Q: What does rev-vdW-DF2 give for the CH2CH adsorbate on the Al/Sc-terminated Al3Sc(111) facet?
A: The net Bader charge on the adsorbate is -1.97 e, the work function change on adsorption (one adsorbate per 1.16 nm²) is -0.23 eV and the highest harmonic wavenumber of the adsorbate is 2957 cm-1.

Q: What does DD-PBE0 give for amorphous indium gallium zinc oxide (In:Ga:Zn = 3:1:1 in atomic ratio) with interstitial oxygen (at a site where it rests at charge 0 as a peroxide ion, with O bonded to Zn at 2.00 Å, In at 2.19 Å, In at 2.21 Å, and O bonded to In at 2.33 Å, In at 2.42 Å, Zn at 2.50 Å, In at 2.55 Å) (remark: a learned potential made the glass; not checked against measurements, and a related check on crystals missed; one site in one model)?
A: The transition level below conduction band (0/-2) is 1.07 eV and the transition level above valence band (0/-2) is 1.83 eV.